Computed values

Within r²SCAN+rVV10, the reaction O-GaEt2* + H2O → O-GaEt(OH)* + C2H6 (co-reactant's ligand exchange; following O-H* + GaEt3 → O-GaEt2* + C2H6; the grafted Ga is bonded to one O and one OH of the surface) on hydroxylated rutile SnO2(110), with 4.7 terminal OH and 4.7 bridging OH per nm² (1.29 nm² cell) (remark: sensitive to the slab's thickness) is found to have a zero-point correction to the activation barrier (from the adsorbed state) of -0.14 eV, a zero-point correction to the transition-state energy (relative to the separated reactants) of -0.04 eV, a zero-point correction to the adsorption energy before reaction of 0.10 eV and a zero-point correction to the reaction energy (from the separated reactants to the separated products) of 0.07 eV.
Ge_Si defect near the interface between amorphous SiO2 and the amorphous InGaZnO4 beneath it (2.4 Å from interface 2 in a-SiO2, coordinated by 4 O) was studied in HSE (remark: one site in one model; shallow levels aren't counted), where its stable charge across the gap of amorphous InGaZnO4 equals 0.00 e.
Within HSE, a near-interface V_O–H defect in the o-HfO2(100)/a-SiO2 stack (d = 0.3 Å from interface 1, in the o-HfO2 region) (remark: one site in one model; the passivant doesn't stay bonded at the defect; its depth differs with its charge) is found to have a net spin moment (charge state +3) of 0.00 μB, a length of the H atom's shortest bond, to O (charge state +3) of 0.965 Å and an intrinsic atomic orbital (IAO) charge of the H atom (charge state +3) of 0.42 e.
An ordered monolayer of the amine C4H11N (R-NH2 → RNH2*, R = butyl) on bare Nb(110) (3.72 molecules per nm², 2 per cell) was studied in rev-vdW-DF2 (remark: this kind of calculation missed its lab check; such changes were mostly too negative), where its change in work function on coating equals -2.34 eV.
Tc incorporated on the Si sublattice in β-silicon nitride (space group P63/m) (charge 0, spin 1/2, about Cs symmetry, nucleus: Tc with 4 N at 1.87 to 2.02 Å, part of the defect and with the most spin) was studied in HSE, where its net spin on the atom (in its Voronoi cell) equals 0.736 electrons, its net s spin on the atom (in its PAW sphere) equals 0.003 electrons and its net d spin on the atom (in its PAW sphere) equals 0.690 electrons.
Within LDA, planar-constrained hexagonal h-ZnO with 8.33% of the cations replaced by Mn (zero pressure, one Zn44Mn4O48 SQS) (remark: not checked against measurements) is found to have a lattice constant a of 3.383 Å and a lattice constant c of 4.424 Å.
Mo incorporated on the Zn sublattice in zinc(II) oxide (spin state with total moment 0 μB for defect charge +4 and 1 μB for defect charge +3) was studied in HISS (remark: an unsure charge correction), where its mass-weighted displacement ΔQ between the charge states (+4/+3) equals 3.53 amu^½ Å and its largest displacement of an atom between the charge states (+4/+3) equals 0.16 Å.
Within harmonic transition-state theory on optB88-vdW//rev-vdW-DF2, breakdown of CHOH already adsorbed on iridium (100) into CH* and OH* (remark: the same calculation in rev-vdW-DF2 missed its lab check on barriers) is found to have a log10 of the forward rate constant in s⁻¹ (200 °C) of 8.2, a log10 of the forward rate constant in s⁻¹ (300 °C) of 8.9, a log10 of the forward rate constant in s⁻¹ (400 °C) of 9.5 and a log10 of the backward rate constant in s⁻¹ (300 °C, per site at unit coverages) of 1.9.
OH adsorbed on Si(111), with one OH on each top Si atom (coverage 0.87 per nm², intact) was studied in RPBE-D3//r²SCAN+rVV10 (remark: not checked against measurements; an idealized termination; a bond of the surface opens), where its adsorption energy (negative if bound) equals -2.46 eV.
Within HSE06 ΔSCF on r²SCAN+rVV10 geometries, a surface O atom (bonded to H and 2 Al, and to Al of the adsorbate; donating 2 H bonds to O; level with the adsorbate-free surface's top heavy atom; one of 3 alike) beside intact adsorbed AlI3 on hydroxylated α-Al2O3(0001) surface with 15.3 bridging OH groups per nm² (surface concentration Γ = 0.73 nm⁻²) (remark: its lab check passed, but had no case like this) is found to have a core-level O 1s binding energy (from the vacuum level of the adsorbate-free surface, calibrated to one measured line) of 536.22 eV and a core-level O 1s binding-energy shift (relative to the substrate's own line) of 2.06 eV.
Within LAK on r²SCAN geometries, a Ga atom (bonded to 4 O; 3.55 Å from the defect) at an O vacancy holding two H (charge +2; as one H on metal and a hydroxyl; the missing O was bonded to 3 Ga; nearest metals Ga at 1.7 Å, Ga at 2.1 Å, Ga at 2.9 Å, Ga at 3.3 Å and Ga at 3.4 Å) in amorphous Ga2O3 (remark: such values missed their lab check; a learned potential made the glass) is found to have a quadrupole coupling C_Q of ⁷¹Ga of -14.4 MHz.
a CaTiO3/CaHfO3 superlattice (perovskite structure, (111) orientation) (period of 1 + 1 cation planes, relaxed to zero stress) was studied in HSE06 on r²SCAN+rVV10 geometries (remark: not checked against measurements), where its energy relative to 0.5 perovskite CaTiO3 + 0.5 perovskite CaHfO3 equals 58.4 meV per formula unit.